DFT results

## RbKP2F8 (C2)
DFT (PBEsol) results
lowest optical phonon at the zone centre (negative if imaginary): 47.34 cm⁻¹
mean electronic relative permittivity: 2.097
long-wavelength refractive index (mean over directions): 1.448

## infinite-layer LaNiO2, ε_biax = -2.4% in the (001) plane, all other strains zero
r2SCAN meta-GGA results
remark: doubtful; without LO-TO splitting
top optical phonon: 626 cm⁻¹

## Lu2Si2S7 (C2/m)
DFT-LDA results
calculated band gap: 1.38 eV

## AgIn3As2S2 (P-4m2)
r2SCAN meta-GGA results
calculated smallest direct gap: 0.185 eV

## LaNaOTe (P4/nmm), on the lattice of LaNaOSe
SevenNet-l3i5 (machine-learned potential) results
lowest optical phonon at the zone centre (negative if imaginary): 69.51 cm⁻¹

## InZrAg (P63/mmc), on the lattice of MgZrAg
DFT-LDA results
density of states within about 0.2 eV of the Fermi level: 0.710 states/eV per atom

## In3Ga2P2Sb3 (R3m), +1% axial strain in the [0001] direction
SOGGA results
volume: 28.3 Å³ per atom

## Sc3ZrSn2 (P-4m2)
PET-OMAD-S (machine-learned potential) results
bulk modulus: 73 GPa

## HfSiO4 (hafnium(IV) silicate) (I4_1/amd)
HSE06 hybrid DFT results
calculated band gap: 7.16 eV
measured: HfSiO4 (amorphous): band gap = 6.0 eV

## La4Se3SAt4 (Cm)
PET-MAD-S 1.6+D3(BJ) (machine-learned potential) results
bulk modulus: 19 GPa

## HfSeTe (P3m1), ε_biax = +3% in the (0001) plane, all other strains zero
HSE06+D3(BJ) results
calculated smallest direct gap: 1.403 eV
energy relative to the unstrained cell: 16.83 meV/atom
mean in-plane stress, positive in tension: 3.428 GPa

## L12 VRh3, ε = +1.5% along [111], all other strain components zero
MACE-MPA-0 (machine-learned potential) results
energy relative to the unstrained cell: 4.676 meV/atom
uniaxial stress, positive in tension: 7.023 GPa

## CsNO2 (caesium nitrite) (Imm2)
revPBE0 results
calculated smallest direct gap: 5.419 eV

## NiAs-type niobium(II) sulfide (P6_3/mmc)
MACE-MPA-0 (machine-learned potential) results
remark: without LO-TO splitting
top optical phonon: 382 cm⁻¹

## intermetallic Y2ZnIn (P4/mmm), -2.4% axial strain in the [001] direction
MS0 results
density of states within about 0.2 eV of the Fermi level: 0.659 states/eV per atom
mean Fermi velocity: 3.571 10⁵ m/s
energy relative to the unstrained cell: 3.256 meV/atom
uniaxial stress, positive in tension: -1.707 GPa

## intermetallic Pd2In2Sn (P-3m1)
r2SCAN meta-GGA results
volume: 20.3 Å³ per atom

## hafnium zirconium vanadium nitride Hf2ZrVN4 (Pmmm), with the lattice vectors of Hf2ZrTiN4
r2SCAN meta-GGA results
mean distance to the nearest neighbour: 2.213 Å
mean distance from the V site to its 6 nearest neighbours: 2.214 Å

## NbNiSn (F-43m), at 3 GPa
HSE12s results
lowest optical phonon at the zone centre (negative if imaginary): 208.4 cm⁻¹

## In2CS (I-42d)
DFT (PBEsol) results
elastic Debye temperature: 317.3 K

## SrSnSe2 (R-3m)
DFT (PBEsol) results
remark: doubtful
mean electronic relative permittivity: 9.543
mean lattice thermal conductivity at 300 K: 1.974 W/(m K)
lattice thermal conductivity across the c axis at 300 K: 1.876 W/(m K)
lattice thermal conductivity along the c axis at 300 K: 2.170 W/(m K)
mean lattice thermal conductivity at 300 K with a single isotope of each element: 1.989 W/(m K)
long-wavelength refractive index (mean over directions): 3.089

## titanium germanide TiGe (P4/mmm)
r2SCAN meta-GGA results
density: 6.380 g/cm³
mean distance to the nearest neighbour: 2.783 Å
lattice constant a: 2.868 Å
lattice constant c: 3.812 Å
mean distance from the Ge site to its 12 nearest neighbours: 2.812 Å
measured: TiGe (orthorhombic, Pmm2): density = 5.86 g/cm³

## RbSc2Cl7 (Cmmm), +3% biaxial strain in the (001) plane
evGW@r2SCAN results
calculated smallest direct gap: 6.665 eV

## intermetallic Ir2CuZn4 (Cmmm)
SevenNet-l3i5 (machine-learned potential) results
energy of formation: -0.26 eV per atom

## BaSeBr (Immm)
optPBE-vdW results
remark: without LO-TO splitting
top optical phonon: 254 cm⁻¹